First-principles data

[r²SCAN shifted to the HSE06 gap + SOC] TlCaLaBr6 (P-31c): n(E ⊥ c) at 589 nm = 1.88, refractive index at 589 nm for light polarized along c = 1.85